Calculated properties

With r2SCAN, we obtain for Si at the Σ7 (321)[-111] symmetric tilt grain boundary in bcc Mo (one solute atom per 0.93 nm²) (remark: not checked against measurements) a free-surface segregation energy from a substitutional site in bulk Mo (negative if bound) (solute at its most stable site on either fracture surface) of -1.54 eV.